First-principles data

When gaseous CoH(iPr-amd) (name: (N,N'-diisopropylacetamidinato)hydridocobalt) is calculated with ωB97X-D3(BJ), the net Hirshfeld charge on the Co atom is 0.33 e, the Hirshfeld charge on the terminal H atom bonded to the central Co is -0.20 e, the net Hirshfeld charge of the N,N'-di(isopropyl)acetamidinato ligand is -0.12 e, the Hirshfeld N_α − N_β for the Co atom is 2.79, the net Hirshfeld spin population at the lone H ligand of the central Co is 0.02 and the Hirshfeld spin population on the N,N'-diisopropylacetamidinato ligand is 0.18.
When gaseous Co(CO)2(NO)(NMe3) (name: dicarbonyl(nitrosyl)(trimethylamine)cobalt) is calculated with ωB97X-D3(BJ), the net Hirshfeld charge on the Co atom is 0.02 e, the charge per CO ligand (Hirshfeld) is -0.02 e, the Hirshfeld charge on NO is -0.22 e and the net Hirshfeld charge on the coordinated trimethylamine is 0.24 e.